monoclinic MoO4Sc [C2/m] by r²SCAN -> ε_elec from r2SCAN 6.47